Q: What does GGA-PBEsol give for amorphous Ru$_{60}$Mo$_{15}$N$_{25}$ (a-Ru$_{60}$Mo$_{15}$N$_{25}$) (melt-and-quench method) (remark: a learned potential made the glass)?
A: The typical distance from Mo to the nearest Mo is 2.89 Å, the typical distance from Mo to the nearest N is 2.02 Å, the typical distance from Mo to the nearest Ru is 2.60 Å, the typical distance from N to the nearest N is 2.72 Å, the typical distance from N to the nearest Ru is 1.97 Å and the typical distance from Ru to the nearest Ru is 2.55 Å.

Q: What does optB88-vdW on rev-vdW-DF2 geometries give for an ordered monolayer of the alcohol C4H10O (R-OH → RO* + ½ H2, R = butyl) on Au(111) (clean surface) (grafting density 5.49 molecules/nm², 2 per simulation cell) (remark: not checked against measurements; noisy by about 0.05 eV; without the herringbone reconstruction)?
A: The work function of the uncoated surface is 5.49 eV.

Task: estimate the r2SCAN ΔSCF on r2SCAN+rVV10 geometries result for an I atom (in I2Ti; bonded to Ti, and to Ni of the surface; one of 2 alike) of reacted TiI4 (split into I2Ti (on Ni and Si), I (on Si) and I (on Ni)) on clean NiSi(010) slab (Miller indices referred to the Pnma cell with b shortest) (coverage 0.89 × 10¹⁴ cm⁻²) (remark: its lab check passed, but had no case like this; the thin slab distorts; the surface is metastable, as it has a lower form; other products may be lower).
Answer: core-level I 3d5/2 binding energy (from the Fermi level, calibrated to one measured line) 619.15 eV

Q: What does HSE06 on r2SCAN geometries give for an O atom (bonded to 4 Zn; 2.73 Å from the defect) at an O vacancy (charge +2; the missing O was bonded to 1 Ga and 3 Zn; nearest metals Zn at 1.7 Å, Ga at 2.3 Å, Ga at 2.6 Å, Zn at 2.8 Å and Zn at 2.8 Å) in amorphous phase of In-Ga-Zn-O with 1:3:6 cation stoichiometry (remark: such values missed their lab check; a learned potential made the glass; includes a lasting rearrangement of the glass)?
A: The quadrupole coupling C_Q of ¹⁷O is -1.52 MHz.

Q: What does r2SCAN meta-GGA give for a Ga atom (bonded to 4 O; 3.47 Å from the defect) at an O vacancy holding one H (charge -1; as H on metal; the missing O was bonded to 2 Ga and 1 Zn; nearest metals Ga at 1.5 Å, Ga at 1.6 Å, Zn at 2.0 Å, Ga at 3.5 Å and Zn at 3.5 Å) in amorphous phase of In-Ga-Zn-O with 1:3:2 cation stoichiometry (remark: not checked against measurements; a learned potential made the glass; metals trap two of the electrons, and in HSE06 such forms are almost never as stable as charge +1; without the cell's charged background, about 0.2 eV higher per unit of positive charge; with the core hole its sign may differ)?
A: The initial-state Ga 1s binding-energy shift (relative to its element's mean in the defect-free film) is 0.00 eV and the initial-state Ga 1s binding-energy shift (relative to the same atom without the defect) is -0.01 eV.

Task: estimate the r2SCAN meta-GGA result for a near-interface Si vacancy in a pseudomorphic Si$_{0.75}$Ge$_{0.25}$/Si(001) heterostructure (depth in Si = 3.4 Å, relative to interface 1) (remark: one site in one model; one charge is only metastable; the same calculation in HSE06 missed its lab check).
Answer: transition level above valence band of Si0.75Ge0.25 (+2/+1) -0.26 eV

Task: estimate the r2SCAN meta-GGA result for an O atom (bonded to 1 In and 2 Ga at 1.86 to 2.18 Å) in a-In-Ga-O (cation ratio In:Ga = 1:5) (no defects, quench #8) (remark: such values missed their lab check; a learned potential made the glass).
Answer: quadrupole coupling C_Q of ¹⁷O 5.98 MHz and field-gradient asymmetry η 0.29

Q: What does transition-state theory on HSE06-D3(BJ)//r2SCAN+rVV10 give for the etch step (*O)SiF3 + F(g) → *O• + SiF4(g) (F• breaking the last Si-O back bond, from the Si side; once the site has reacted with 1 HF) on α-quartz SiO$_{2}$ (0001), 9.7 F/nm² (1.44 nm² surface cell) (remark: this method missed its lab check on barriers; semilocal DFT tends to lower or remove radicals' barriers)?
A: The log10 of the rate of crossing the barrier in s⁻¹ (from the gas at 1 Torr, per free site, 25 °C) is -3.4, the log10 of the rate of crossing the barrier in s⁻¹ (from the gas at 1 Torr, per free site, 250 °C) is -0.3 and the log10 of the rate of crossing the barrier in s⁻¹ (from the gas at 1 Torr, per free site, 600 °C) is 1.5.

Q: What does HSE06-D3(BJ)//r2SCAN+rVV10 give for the reaction AsH3(g) → AsH2* + H* (dissociative adsorption; AsH2 goes to the Al rest atom and H to the Al adatom) at an adatom and the nearest rest atom (bare Al and bare Al) on clean AlN(0001)-2×2 with Al adatoms (1.00 nm² cell) (remark: r2SCAN+rVV10 missed its lab check on barriers; one fragment hasn't reached its own site)?
A: The activation barrier (from the adsorbed state) is 0.57 eV and the transition-state energy (relative to the separated reactants) is -0.89 eV.

Q: What does r2SCAN+rVV10 give for the reaction Si-O + H2S → Si-SH + H-O of one molecule with one Si-O bond in OSG network (SiCOH) of composition Si$_{32}$C$_{16}$O$_{48}$H$_{32}$ whose bridging units are 25% CH$_{2}$ (one bond selected for low E$_{TS}$, r = 1.63 Å, θ(Si–O–Si) = 138°, nearest neighbors of attacked Si: 3 O and 1 C, of leaving O: 2 Si) (remark: barely checked against measurements; the glass is a bond-switching model; probably about 0.2 eV too low, to judge by coupled cluster on molecules)?
A: The transition-state energy (relative to the free gas and the empty glass) is 1.48 eV and the activation barrier (from the molecule's lowest state beside the bond) is 1.96 eV.

Q: What does r2SCAN meta-GGA give for a complex of calcium substituting for aluminum and carbon substituting for oxygen (CaAl–CO) in sapphire (aluminium oxide) (lowest-energy configuration for each charge state) (remark: the pair may not be bound; the supercell may bias an open shell's anisotropy; not checked against measurements)?
A: The slope of the formation energy with tensile biaxial strain in the (001) plane (charge -2, Fermi level at the valence band top) is -758 meV/%, the slope of the formation energy with tensile strain under uniaxial stress along [100] (charge -2, Fermi level at the valence band top, minimum over orientations) is -280 meV/% and the slope of the formation energy with tensile strain under uniaxial stress along [100] (charge -2, Fermi level at the valence band top, maximum over orientations) is -257 meV/%.

Q: What does PBEsol ΔSCF on r2SCAN+rVV10 geometries give for a C atom (bonded to 2 H and 2 C; one of 2 alike) of intact adsorbed BuOH on hydroxylated anatase TiO$_{2}$(001) surface (4.7 terminal OH/nm²) (coverage 0.78 × 10¹⁴ cm⁻²) (remark: not checked against measurements; the real surface's full reconstruction is left out)?
A: The core-level C 1s binding-energy shift (relative to C bonded to 2 H and 2 C in gaseous BuOH, a mean over 2 such atoms) is -0.19 eV.

Task: estimate the r2SCAN molecular dynamics result for the recoil ejection of O from the surface of fluorinated bixbyite In2O3(111), with 10.1 F per nm² (kick along the outward normal to the O atom, which has 3 O-In bonds to the surface and lies 1.27 Å below the highest atom, 1.78 nm² cell at 0 K, one trajectory after a recoil of 7.199 eV).
Answer: magnetic moment within the O's atomic spheres (at 5.89 fs) 0.00 μB, magnetic moment within the O's atomic spheres (at 12.62 fs) 0.00 μB, magnetic moment within the O's atomic spheres (at 19.97 fs) 0.57 μB, magnetic moment within the O's atomic spheres (at 32.21 fs) 1.25 μB, magnetic moment within the O's atomic spheres (at 47.99 fs) 1.38 μB and magnetic moment within the O's atomic spheres (at 68.99 fs) 1.49 μB

Task: estimate the HSE06 hybrid DFT result for Ca on Ga's site next to Cl on O's site in β-Ga2O3 (C2/m) (charge +2, spin 1, on the Ga site with 4 O at a mean 1.84 Å and the O site with 3 Ga at a mean 1.91 Å, about C1 symmetry, nucleus: Ga with 4 O at 1.81 to 1.89 Å, 1.89 Å from the atom with the most spin) (remark: the isotropic part lacks core polarization).
Answer: principal ⁶⁹Ga hyperfine value (smallest in size) -29.8 MHz, principal ⁶⁹Ga hyperfine value (middle in size) -30.8 MHz and principal ⁶⁹Ga hyperfine value (largest in size) -32.2 MHz

Task: estimate the transition-state theory with Eckart tunneling on r2SCAN-D4//ωB97X-D3(BJ) result for the gas-phase abstraction Rh(EtCp)(CO)2 + O → Rh(cyclo[C(CHCH3)CHCHCHCH])(CO)2 + OH (remark: not checked against measurements; overstated, as the saddle lies below the reactants).
Answer: log10 of the rate constant in cm³ molecule⁻¹ s⁻¹ (100 °C, high-pressure limit) -9.2, log10 of the rate constant in cm³ molecule⁻¹ s⁻¹ (200 °C, high-pressure limit) -9.2, log10 of the rate constant in cm³ molecule⁻¹ s⁻¹ (300 °C, high-pressure limit) -9.2 and log10 of the rate constant in cm³ molecule⁻¹ s⁻¹ (400 °C, high-pressure limit) -9.1

Task: estimate the r2SCAN+rVV10 result for SiF$_{4}$ on clean Al(111) (molecular adsorption, coverage 0.91 nm⁻²).
Answer: work function change on adsorption -0.04 eV